DFT results

Calculations on an O atom (neighbours Ga at 1.91 Å (which has 5 O), In at 2.03 Å (5 O), In at 2.15 Å (7 O), In at 2.51 Å (6 O)) in amorphous InGaZnO4 with a low mass density of 5.24 g cm⁻³ (sample 2, generated by quenching, no defect introduced, smeared by 1 eV, energy axis anchored to the peak position measured for ZnO) with LAK with a full core hole on r2SCAN geometries (remark: not checked against measurements; a learned potential made the glass) yield a peak absorption cross section at the oxygen K edge (1st peak out of 3) of 1.18 Mb, an O K-edge XAS intensity at the top of peak 2 of 3 (as a cross section) of 0.66 Mb and an O K-edge XAS peak height (absolute cross section, 3rd of 3 peaks) of 0.42 Mb.

Calculations on an O atom (neighbours In at 2.09 Å (which has 5 O), In at 2.22 Å (6 O), In at 2.29 Å (6 O), In at 2.31 Å (6 O)) in amorphous oxide of In and Zn in the atomic ratio 1:2 (sample 6, generated by quenching, no defect introduced, smeared by 1 eV, energy axis anchored to the peak position measured for ZnO) with r2SCAN with half a core hole (remark: not checked against measurements; a learned potential made the glass) yield a peak absorption cross section at the oxygen K edge (1st peak out of 2) of 1.26 Mb and an O K-edge XAS intensity at the top of peak 2 of 2 (as a cross section) of 1.05 Mb.

Calculations on the mean spectrum of 8 random O atoms in a-In–Ga–Zn–O with cation ratio In:Ga:Zn = 1:3:6 (sample 8, generated by quenching, no defect introduced, smeared by 1 eV, energy axis anchored to the peak position measured for ZnO) with r2SCAN with half a core hole (remark: not checked against measurements; a learned potential made the glass) yield an O K-edge XANES peak cross-section (only peak) of 1.13 Mb.

Calculations on an O atom (neighbours Zn at 1.88 Å (which has 4 O), Zn at 2.04 Å (4 O), In at 2.12 Å (6 O), Zn at 2.14 Å (5 O)) in a-In–Ga–Zn–O with cation ratio In:Ga:Zn = 1:1:2 (sample 6, generated by quenching, no defect introduced, smeared by 1 eV, energy axis anchored to the peak position measured for ZnO) with r2SCAN with a full core hole (remark: not checked against measurements; a learned potential made the glass) yield a peak absorption cross section at the oxygen K edge (1st peak out of 3) of 1.02 Mb, an O K-edge XAS intensity at the top of peak 2 of 3 (as a cross section) of 0.82 Mb and an O K-edge XAS peak height (absolute cross section, 3rd of 3 peaks) of 0.35 Mb.

With r2SCAN with half a core hole, we obtain for an O atom (neighbours Ga at 1.82 Å (which has 4 O), Ga at 1.93 Å (5 O), Zn at 2.01 Å (4 O); 1.91 Å from the defect) at an O vacancy (charge +2; the missing O was bonded to 2 Ga and 1 Zn; nearest metals Zn at 2.1 Å, Ga at 2.1 Å, Ga at 2.5 Å, Ga at 3.1 Å and Ga at 3.7 Å) in amorphous oxide of Ga and Zn in the atomic ratio 1:1 (convolved with a 1 eV broadening function, energies calibrated on the observed peak of ZnO) (remark: not checked against measurements; a learned potential made the glass; includes a lasting rearrangement of the glass) a peak absorption cross section at the oxygen K edge (1st peak out of 3) of 1.28 Mb, an O K-edge XAS intensity at the top of peak 2 of 3 (as a cross section) of 0.56 Mb and an O K-edge XAS peak height (absolute cross section, 3rd of 3 peaks) of 0.60 Mb.

With LAK with a full core hole on r2SCAN geometries, we obtain for an O atom (neighbours Ga at 1.86 Å (which has 4 O), Ga at 1.90 Å (5 O), Ga at 2.04 Å (5 O); 3.81 Å from the defect) at an O vacancy (charge 0; the missing O was bonded to 3 Ga; nearest metals Ga at 1.4 Å, Ga at 1.6 Å, Ga at 2.3 Å, Zn at 3.2 Å and Ga at 3.3 Å) in amorphous oxide of Ga and Zn in the atomic ratio 2:1 (convolved with a 1 eV broadening function, energies calibrated on the observed peak of ZnO) (remark: not checked against measurements; a learned potential made the glass) a peak absorption cross section at the oxygen K edge (1st peak out of 3) of 1.10 Mb, an O K-edge XAS intensity at the top of peak 2 of 3 (as a cross section) of 0.68 Mb and an O K-edge XAS peak height (absolute cross section, 3rd of 3 peaks) of 0.36 Mb.

With LAK with a full core hole on r2SCAN geometries, we obtain for an O atom (neighbours Ga at 1.84 Å (which has 4 O), Zn at 1.88 Å (4 O), Ga at 1.93 Å (5 O)) in a-In–Ga–Zn–O with cation ratio In:Ga:Zn = 1:4:1 (sample 4, generated by quenching, no defect introduced, smeared by 1 eV, energy axis anchored to the peak position measured for ZnO) (remark: not checked against measurements; a learned potential made the glass) a peak absorption cross section at the oxygen K edge (1st peak out of 4) of 1.10 Mb, an O K-edge XAS intensity at the top of peak 2 of 4 (as a cross section) of 1.00 Mb, an O K-edge XAS peak height (absolute cross section, 3rd of 4 peaks) of 0.56 Mb and an O K-edge NEXAFS peak height (absolute cross section, 4th of 4 peaks) of 0.44 Mb.

With LAK with a full core hole on r2SCAN geometries, we obtain for an O atom (neighbours Ga at 1.85 Å (which has 4 O), Ga at 1.90 Å (4 O), Zn at 1.92 Å (4 O); 2.28 Å from the defect) at an O vacancy (charge 0; the missing O was bonded to 1 In, 1 Ga and 2 Zn; nearest metals In at 1.5 Å, Zn at 1.8 Å, Ga at 2.0 Å, Zn at 2.5 Å and Ga at 3.6 Å) in a-In–Ga–Zn–O with cation ratio In:Ga:Zn = 1:3:2 (convolved with a 1 eV broadening function, energies calibrated on the observed peak of ZnO) (remark: not checked against measurements; a learned potential made the glass) a peak absorption cross section at the oxygen K edge (1st peak out of 3) of 0.99 Mb, an O K-edge XAS intensity at the top of peak 2 of 3 (as a cross section) of 0.96 Mb and an O K-edge XAS peak height (absolute cross section, 3rd of 3 peaks) of 0.58 Mb.